* gas-phase reaction C6H5NH2 + Si(OH)3(Si(OH)3) → SiH(OH)3 + Si(OH)3(NHC6H5), second reactant: a molecular model of an oxygen vacancy, which is an Si-Si bond; surface modeled: silica: ωB97M-V//ωB97X-D3(BJ) (remark: not checked against measurements) activation enthalpy ΔH‡ at 298 K for the singlet pathway from isolated reactants 96.2 kJ mol⁻¹
* β-MoSi2 (space group P6222), Sb on Si's site, with the pure elements as reservoirs: r²SCAN with HSE06 band edges (remark: an unsure finite-size correction; not checked against measurements) defect formation energy with EF halfway between the VBM and CBM 2.97 eV, most stable charge state with the Fermi level at midgap 1 e
* GaN(0001), with OH on three in four of the top Ga atoms and H2O on the rest, after adsorbing 3.8 HCl per nm², removal of one surface atom as GaCl3(g), 1.05 nm² cell: rev-vdW-DF2//r²SCAN+rVV10 (remark: not checked against measurements; a rebuilt layer, which a real surface needn't reach; an upper bound; the polar slab has an unscreened field; the starting surface has a lower form) energy cost of removal at the easiest site found, with any ligands abstracted from the surface 3.69 eV
* alpha-antimony telluride, phosphorus interstitial (P_i): DD-RSH-CAM shortest P–Te separation, defect charge -1 2.42 Å
* hydrogen interstitial defect in a-In-W-O, In/W = 14/1, charge +1, hydroxyl O bonded to In at 2.23, 2.23 and 2.37 Å, next O at 1.62 Å from H: DFT-r2SCAN (remark: a learned potential made the glass; this method's wavenumbers just missed their lab check) O-H stretching mode frequency (harmonic) 3036 1/cm, bond length d(O-H) 0.997 Å, Bader charge of the hydrogen atom 0.61 e
* gas-phase reaction between RhH(CO)4 and SiH2 yielding the insertion product Rh(SiH3)(CO)4: PW6B95-D3(BJ)//ωB97X-D3(BJ) (remark: the same calculation in ωB97M-V missed its lab check on activation energies; a lower saddle may exist) enthalpy of the singlet transition state for step 2 of 2 relative to the separated reactants at 298 K -81.4 kJ mol⁻¹
* substrate-free film of 6 cation layers cut parallel to (10-10) from a wurtzite-type AlN crystal (P63mc), lateral cell dimensions optimized, as-cut areas used, no adsorbates: r²SCAN+rVV10 (remark: not checked against measurements) average bond length in cation layer 1 from the surface (averaged over both surfaces) 1.845 Å, average bond length in cation layer 2 from the surface (averaged over both surfaces) 1.893 Å, average bond length in cation layer 3 from the surface (averaged over both surfaces) 1.892 Å
* cubic cobalt (space group Fm-3m, #225), unsupported (110) film with a thickness of 0.49 nm, made, conduction along [001] at 300 K, 4 atomic planes thick: r²SCAN on rescaled PBEsol geometries (remark: not checked against measurements) ballistic conductance per unit width G/W 8.70 G₀/nm, Sharvin conductance per unit area 1.36 ×10¹⁵ S/m², ballistic G/A as a fraction of the bulk value 1.08, (σ/τ)/(σ/τ)_bulk at equal constant τ 0.877, ratio of majority-spin to total ballistic conductance 40 %
* C2H4 on clean Si(100)-p(2×2) with buckled dimers, adsorbed as the whole molecule, 0.85 per square nanometre: RPBE-D3//r²SCAN+rVV10 (remark: the same calculation in r2SCAN+rVV10 missed its lab check) adsorption energy, negative when adsorption is favourable -1.85 eV
* reaction of H3PO4 with Mo(O)2(OH)(OMo(O)2(OH)) in aqueous solution to form P(O)(OH)2(OMo(O)2(OH)) and Mo(O)2(OH)2, 1 M undissociated species in pure water, implicit solvent only: r²SCAN-D4/SMD//B3LYP-D4 (remark: checked against only a few measurements) Gibbs free energy of reaction at 25 °C 13.8 kJ mol⁻¹
* bare TiN(100) slab, hydridodimethylaluminium adsorbed, cell footprint 1.16 nm²: r²SCAN+rVV10 minimum interatomic distance between Al of the adsorbed molecule and N of the substrate surface 1.91 Å, minimum interatomic distance between H of the adsorbed molecule and Ti of the substrate surface 1.95 Å, Δd_max(Al–H)/d0 upon adsorption 6 %, sum of the Bader net atomic charges over the adsorbed molecule 0.07 e
* fluorinated α-Al2O3(1-102), with 8.2 terminal F and 8.2 bridging F per nm², etch step *AlF3 + HCl(g) → *AlF3-Cl + H (on 1 O) (HCl splitting its H-Cl bond), computational cell spanning 1.22 nm² in the surface plane: RPBE//r²SCAN+rVV10 (remark: not checked against measurements; a higher saddle may lie on the way; a lower path may exist; a surface atom is also pulled from its site; other bonds change too; the product isn't quite the equation's; the saddle covers only a later part of the step; the saddle covers only part of the step; the surface is metastable, as it has a lower form) ΔE‡_rev 3.21 eV
* non-crystalline In–Ga–Zn oxide with [In]:[Ga]:[Zn] = 1:3:6, O atom (bonded to 1 In, 1 Ga and 2 Zn; 2.89 Å from the defect) at interstitial H (charge +1; as a hydroxyl; nearest metals Zn at 2.5 Å, Zn at 2.5 Å, In at 2.7 Å, Ga at 2.9 Å and Zn at 3.0 Å): LAK on r²SCAN geometries (remark: such values missed their lab check; a learned potential made the glass; the structure isn't a minimum in HSE06) electric quadrupole coupling constant C_Q of the O-17 nucleus 2.78 MHz
* free-standing Hf0.5Zr0.5O2 slab (parent phase: non-polar orthorhombic Pbcn, orientation: (101), cation layers: 7), bare slab with cations ordered in alternating Hf and Zr planes, Miller indices for a 4.9 × 5.7 × 5.2 Å cell: r²SCAN+rVV10 (remark: not checked against measurements) cation layer 1–2 spacing (surface layer = 1, avg. of both sides) 1.244 Å, cation layer 2–3 spacing (surface layer = 1, avg. of both sides) 2.062 Å, cation layer 3–4 spacing (surface layer = 1, avg. of both sides) 1.740 Å
* CHNH2(a) → CHNH(a) + H(a) on the Si-terminated (112) face of the tetragonal polymorph of WSi2: rev-vdW-DF2 (remark: this method missed its lab check; the surface itself rearranges) activation energy from the adsorbed reactant 0.92 eV
* dissociation of Al(CH3CH(CH2)CH3)2(Me-amd)* into Al(CH3CH(CH2)CH3)(Me-amd)* and CH3CH(CH2)CH3* on Al/Rh-terminated RhAl(110), Me-amd: N,N'-dimethylacetamidinate: RPBE//rev-vdW-DF2 (remark: the reactant is unbound in this method, so this means little) activation energy from the adsorbed reactant 0.32 eV